Simulation summary

(100) surface of Si₀.₅Ge₀.₅ in the 2×1 reconstruction with one H at each end of every dimer, etch step (*Si)GeH3 → *SiH + GeH2(g) (GeH2 leaving; once the site has reacted with 2 H2), at the Ge that starts bonded to H at 1.53, H at 1.53, H at 1.54 and Si at 2.39 Å, whose 1.53 Å bond breaks, whose 2.39 Å bond breaks, 1.22 nm² cell by RPBE//r2SCAN+rVV10 (remark: r2SCAN+rVV10 missed its lab check on desorption; may include the relief of strain in an etched pit; one random arrangement of the alloy) → reaction energy ΔE with the products at infinite separation 1.25 eV
organosilicate glass (SiCOH) with one methyl group to each Si (modelled as Si22C22O33H66), reaction Si-O + H2 → Si-H + H-O of one molecule with one Si-O bond, mean over 3 typical bonds by r2SCAN on r2SCAN+rVV10 geometries (remark: the same calculation in r2SCAN+rVV10 missed its lab check on reaction energies; the glass is a bond-switching model) → reaction energy relative to the gas-phase molecule and the pristine glass (negative = exothermic) 1.30 eV